First-principles data

r²SCAN+rVV10 run on CoCu3Al4 (No. 123), (110) face, 10.3 Å thin film finished: magnetic moment per atom = 0.1 Bohr magnetons per atom
HSE06 hybrid DFT run on Cu11In9 (No. 10), Cd(In) center (site 1 of 5), sublattice concentration 1/18 finished: substitution energy = -0.1 eV